DFT results

Q: What does HSE06 on r2SCAN geometries give for an O atom (neighbours Ga at 1.90 Å (which has 5 O), Zn at 2.03 Å (5 O), In at 2.11 Å (3 O), Ga at 2.30 Å (5 O); 4.08 Å from the defect) at an O vacancy holding one H (charge 0; as H on metal; the missing O was bonded to 2 In, 1 Ga and 1 Zn; nearest metals Zn at 1.6 Å, In at 2.1 Å, In at 2.7 Å, Ga at 3.2 Å and Zn at 3.5 Å) in amorphous InGaZnO4 of low density (5.53 g/cm³) (remark: a learned potential made the glass; this form is never the stable one in HSE06)?
A: The net s spin on the atom (in its PAW sphere) is 0.003 electrons and the net p spin on the atom (in its PAW sphere) is 0.056 electrons.